## α-cristobalite SiO2(101) with 2.4 OSiMe3 and 2.4 OH per nm², C atom (in a molecule with no bond to the surface; bonded to O and 2 C; one of 2 alike) of intact adsorbed 2,2,6,6-tetramethyl-3,5-heptanedione (enol), coverage 0.61 per nm²
r2SCAN ΔSCF on r2SCAN+rVV10 geometries results
remark: not checked against measurements; one of several forms of this termination
core-level C 1s binding-energy shift (relative to C bonded to O and 2 C in gaseous Hthd, a mean over 2 such atoms): -0.08 eV
initial-state part of the C 1s shift (relative to C bonded to O and 2 C in gaseous Hthd, a mean over 2 such atoms): 0.69 eV
final-state (screening) part of the C 1s shift (relative to C bonded to O and 2 C in gaseous Hthd, a mean over 2 such atoms): -0.77 eV

## bare Cu2O(111) surface, C atom (in C11H19O2; bonded to O and 2 C; one of 2 alike) of reacted 2,2,6,6-tetramethyl-3,5-heptanedione (enol) (split into C11H19O2 (on Cu) and H (on O)), 0.81 nm⁻² coverage
HSE06 ΔSCF on r2SCAN+rVV10 geometries results
remark: not checked against measurements; another termination may be more stable; the surface is metastable, as it has a lower form; includes a rearrangement of the slab; other products may be lower; less sure, as electrons probably drifted into a level that the hole pulls down
core-level C 1s binding-energy shift (relative to C bonded to O and 2 C in gaseous Hthd, a mean over 2 such atoms): -0.55 eV

## adsorbate-free Ru(0001), C atom (bonded to H and 2 C, and to Ru of the surface) of intact adsorbed 2,2,6,6-tetramethyl-3,5-heptanedione (enol), 0.63 nm⁻² coverage
PBEsol ΔSCF on r2SCAN+rVV10 geometries results
remark: not checked against measurements
core-level C 1s binding-energy shift (relative to C bonded to H and 2 C in gaseous Hthd, after adding the adsorbate-free surface's work function): -0.32 eV

## aminated (001)-oriented monoclinic HfO2 with surface densities of 3.8 nm⁻² for bridging NH2 and 3.8 nm⁻² for bridging OH, C atom (bonded to 3 F and C; one of 2 alike) of intact adsorbed hexafluoroacetylacetone (enol), 0.95 nm⁻² coverage
HSE06 ΔSCF on r2SCAN+rVV10 geometries results
remark: not checked against measurements; the surface is metastable, as it has a lower form; at best metastable, as a reacted form is lower; a bond of the surface opens
core-level C 1s binding-energy shift (relative to C bonded to 3 F and C in gaseous Hhfac, a mean over 2 such atoms): -2.56 eV

## gaseous trichloro(methyl)silane (SiMeCl3), C atom (bonded to 3 H and Si), single molecule in vacuum
CCSD(T) with a fixed core hole on r2SCAN+rVV10 geometries results
core-level C 1s binding-energy shift (relative to C bonded to 4 H in gaseous CH4): 0.01 eV

## bare NiSi(010), in the setting Pnma, whose b is the shortest axis, C atom (bonded to 3 H and N; one of 2 alike) of intact adsorbed SiH3(NMe2), coverage 0.89 per nm²
r2SCAN ΔSCF on r2SCAN+rVV10 geometries results
remark: not checked against measurements; the thin slab distorts; the surface is metastable, as it has a lower form
core-level C 1s binding-energy shift (relative to C bonded to 3 H and N in gaseous SiH3(NMe2), after adding the adsorbate-free surface's work function): -0.81 eV
initial-state part of the C 1s shift (relative to C bonded to 3 H and N in gaseous SiH3(NMe2), after adding the adsorbate-free surface's work function): 1.58 eV
final-state (screening) part of the C 1s shift (relative to C bonded to 3 H and N in gaseous SiH3(NMe2), after adding the adsorbate-free surface's work function): -2.39 eV

## bare AlN(10-10) surface, C atom (in C2H5; bonded to 3 H and C) of reacted AlEt3 (split into C4H10Al (on Al and N) and C2H5 (on Al)), 1.08 nm⁻² coverage
PBEsol ΔSCF on r2SCAN+rVV10 geometries results
remark: not checked against measurements; other products may be lower
core-level C 1s binding-energy shift (relative to C bonded to 3 H and C in gaseous AlEt3): -0.70 eV

## bare (0001) β-Si3N4, C atom (in C5HF6O2; bonded to H and 2 C, and to Si of the surface) of reacted hexafluoroacetylacetone (enol) (split into C5HF6O2 (on N and Si) and H (on N)), 0.67 nm⁻² coverage
r2SCAN ΔSCF on r2SCAN+rVV10 geometries results
remark: not checked against measurements; the surface is metastable, as it has a lower form; other products may be lower
core-level C 1s binding-energy shift (relative to C bonded to H and 2 C in gaseous Hhfac): -1.61 eV
initial-state part of the C 1s shift (relative to C bonded to H and 2 C in gaseous Hhfac): 0.05 eV
final-state (screening) part of the C 1s shift (relative to C bonded to H and 2 C in gaseous Hhfac): -1.66 eV

## bare, unpassivated (001) surface of the C54 polymorph of TiSi2, C atom (bonded to N and 3 C; C-N 1.44 Å, C-C 1.54 Å) of intact adsorbed W(NtBu)2(NMe2)2, 0.64 nm⁻² coverage
PBEsol ΔSCF on r2SCAN+rVV10 geometries results
remark: not checked against measurements; the thin slab distorts; the surface is metastable, as it has a lower form; partly dissociated, with a bond stretched by over 18%; a bond of the surface opens
core-level C 1s binding-energy shift (relative to C bonded to N and 3 C in gaseous W(NtBu)2(NMe2)2, after adding the adsorbate-free surface's work function): -0.94 eV

## Si0.5Ge0.5(100)-(2×1) with the dangling bond of every dimer atom saturated by one H, C atom (in CH3O; bonded to 3 H and O) of reacted HCHO (turned into CH3O (with H from the slab, on Si)), 0.82 nm⁻² coverage
HSE06 ΔSCF on r2SCAN+rVV10 geometries results
remark: not checked against measurements; one random arrangement of the alloy; other products may be lower
core-level C 1s binding-energy shift (relative to C bonded to 2 H and O in gaseous HCHO): -3.78 eV

## adsorbate-free Cu(110), C atom (in C2H6Al; bonded to 3 H and Al, and to Cu of the surface) of the adsorbed product of the step AlMe3 → AlMe2* + Me*, 0.93 nm⁻² coverage
PBEsol ΔSCF on r2SCAN+rVV10 geometries results
remark: not checked against measurements; the product may have lower forms
core-level C 1s binding-energy shift (relative to C bonded to 3 H and Al in gaseous AlMe3, after adding the adsorbate-free surface's work function): -1.23 eV

## adsorbate-free Co(0001), C atom (bonded to N and 2 C, and to Co of the surface) of intact adsorbed benzotriazole, 1.19 nm⁻² coverage
r2SCAN ΔSCF on r2SCAN+rVV10 geometries results
remark: not checked against measurements
core-level C 1s binding-energy shift (relative to C bonded to N and 2 C in gaseous benzotriazole, 1.38, 1.40 and 1.41 Å from its heavy neighbours, after adding the adsorbate-free surface's work function): -0.74 eV
initial-state part of the C 1s shift (relative to C bonded to N and 2 C in gaseous benzotriazole, 1.38, 1.40 and 1.41 Å from its heavy neighbours, after adding the adsorbate-free surface's work function): 2.14 eV
final-state (screening) part of the C 1s shift (relative to C bonded to N and 2 C in gaseous benzotriazole, 1.38, 1.40 and 1.41 Å from its heavy neighbours, after adding the adsorbate-free surface's work function): -2.88 eV

## bare TiN(100) surface, C atom (in C2H6N; bonded to 3 H and N; one of 2 alike) of the adsorbed product of the step Sn(NMe2)4 → Sn(NMe2)3* + NMe2*, 0.86 nm⁻² coverage
RPBE ΔSCF on r2SCAN+rVV10 geometries results
remark: not checked against measurements; the product may have lower forms; the hole is probably overscreened in this small cell
core-level C 1s binding-energy shift (relative to C bonded to 3 H and N in gaseous Sn(NMe2)4, after adding the adsorbate-free surface's work function): -2.16 eV

## 4H-carborundum, Ti_Si–O_C, 4H polytype, charge 0, on the C site with 4 Si at 1.88 to 1.90 Å and the Si site with 4 C at 1.88 to 1.89 Å, atom: C with 3 Si at 1.86 to 1.88 Å and 1 Ti at 2.00 Å, 2.0 Å from the defect
r2SCAN ΔSCF results
remark: such values missed their lab check; the ground state's spin is unsure
core-level C 1s binding-energy shift (relative to the same site in the perfect crystal): -0.48 eV
core-level C 1s binding-energy shift (relative to the mean over C's sites in the perfect crystal): -0.50 eV
initial-state part of the C 1s shift (relative to the same site in the perfect crystal): -0.29 eV
final-state (screening) part of the C 1s shift (relative to the same site in the perfect crystal): -0.19 eV

## bare Si(100), with buckled dimers (p(2×2)), C atom (in C6H16NSi; bonded to 3 H and C; one of 4 alike) of reacted SiH3(NiPr2) (split into C6H16NSi (on Si) and H (on Si)), coverage 0.85 per nm²
PBEsol ΔSCF on r2SCAN+rVV10 geometries results
remark: not checked against measurements; other products may be lower
core-level C 1s binding-energy shift (relative to C bonded to 3 H and C in gaseous SiH3(NiPr2)): 0.08 eV

## p(2×1)-O/Mo(110) (0.5 ML, threefold hollow), C atom (bonded to H, C and N; one of 2 alike) of intact adsorbed imidazole, 0.89 nm⁻² coverage
RPBE ΔSCF on r2SCAN+rVV10 geometries results
remark: not checked against measurements; at best metastable, as a reacted form is lower
core-level C 1s binding-energy shift (relative to C bonded to H, C and N in gaseous imidazole, a mean over 2 such atoms, after adding the adsorbate-free surface's work function): -0.56 eV

## hydroxylated monoclinic ZrO2(001) surface (7.5 bridging OH/nm²), C atom (in C4H10AlO; bonded to H, O and 2 C) of the adsorbed product of the step O-H* + AlMe2(OiPr) → O-AlMe(OiPr)* + CH4, 0.93 nm⁻² coverage
r2SCAN ΔSCF on r2SCAN+rVV10 geometries results
remark: not checked against measurements; the product may have lower forms
core-level C 1s binding-energy shift (relative to C bonded to H, O and 2 C in gaseous AlMe2(OiPr)): -0.94 eV
initial-state part of the C 1s shift (relative to C bonded to H, O and 2 C in gaseous AlMe2(OiPr)): 0.25 eV
final-state (screening) part of the C 1s shift (relative to C bonded to H, O and 2 C in gaseous AlMe2(OiPr)): -1.19 eV

## SiO2 on 4H-SiC(11-20), C atom (bonded to 1 C at 1.58 Å and 3 Si at 1.89 to 1.96 Å; 1.7 Å from the defect's centre; 3.7 Å into the 4H-SiC from the interface) at a Si vacancy (charge -1; spin moment 1 μB; 2.2 Å into the 4H-SiC from the interface) in a stack
HSE06 ΔSCF results
remark: atoms' shifts narrowly missed their lab check; one small model of the interface; the mean of any spin-split line; includes a wider rearrangement of the stack; atoms move off their sites
core-level C 1s binding-energy shift (relative to the same atom without the defect): 0.30 eV

## hydroxylated α-Al2O3(0001), with 15.3 bridging OH per nm², C atom (in a molecule with no bond to the surface; bonded to 2 H, C and P) of intact adsorbed BuPO3H2, coverage 0.73 per nm²
r2SCAN ΔSCF on r2SCAN+rVV10 geometries results
remark: not checked against measurements
core-level C 1s binding-energy shift (relative to C bonded to 2 H, C and P in gaseous BuPO3H2): -1.30 eV
initial-state part of the C 1s shift (relative to C bonded to 2 H, C and P in gaseous BuPO3H2): -0.58 eV
final-state (screening) part of the C 1s shift (relative to C bonded to 2 H, C and P in gaseous BuPO3H2): -0.72 eV

## adsorbate-free Al(111), C atom (in C2H6Al; bonded to 3 H and Al; one of 2 alike) of the adsorbed product of the step AlHMe2 → AlMe2* + H*, 0.91 nm⁻² coverage
r2SCAN ΔSCF on r2SCAN+rVV10 geometries results
remark: not checked against measurements; the product may have lower forms
core-level C 1s binding-energy shift (relative to C bonded to 3 H and Al in gaseous AlHMe2, after adding the adsorbate-free surface's work function): -2.27 eV
initial-state part of the C 1s shift (relative to C bonded to 3 H and Al in gaseous AlHMe2, after adding the adsorbate-free surface's work function): 0.05 eV
final-state (screening) part of the C 1s shift (relative to C bonded to 3 H and Al in gaseous AlHMe2, after adding the adsorbate-free surface's work function): -2.32 eV

## bare θ-TaN(0001), ending in Ta, C atom (in C2H6N; bonded to 3 H and N, and to Ta of the surface; one of 2 alike) of reacted SiMe2(NMe2)2 (split into C4H12NSi (on Ta) and C2H6N (on Ta)), 1.12 nm⁻² coverage
PBEsol ΔSCF on r2SCAN+rVV10 geometries results
remark: not checked against measurements; the surface is metastable, as it has a lower form; other products may be lower
core-level C 1s binding-energy shift (relative to C bonded to 3 H and N in gaseous SiMe2(NMe2)2, after adding the adsorbate-free surface's work function): -0.10 eV

## bare TiO2 anatase (101) surface, C atom (bonded to H and 2 C, and to Ti of the surface; one of 2 alike) of intact adsorbed MgCp2, 0.86 nm⁻² coverage
HSE06 ΔSCF on r2SCAN+rVV10 geometries results
remark: not checked against measurements; partly dissociated, with a bond stretched by over 18%
core-level C 1s binding-energy shift (relative to C bonded to H, 2 C and Mg in gaseous MgCp2): -1.32 eV

## hydroxylated hexagonal La2O3(0001), with 10.0 OH per nm², C atom (in C6H18N3Zr; bonded to 3 H and N; one of 6 alike) of the adsorbed product of the step O-H* + Zr(NMe2)4 → O-Zr(NMe2)3* + HNMe2, coverage 0.83 per nm²
r2SCAN ΔSCF on r2SCAN+rVV10 geometries results
remark: not checked against measurements; one of several forms of this termination; the surface is metastable, as it has a lower form; the product may have lower forms; a little less sure, as it converged slowly
core-level C 1s binding-energy shift (relative to C bonded to 3 H and N in gaseous Zr(NMe2)4, a mean over 8 such atoms): -1.93 eV
final-state (screening) part of the C 1s shift (relative to C bonded to 3 H and N in gaseous Zr(NMe2)4, a mean over 8 such atoms): -0.98 eV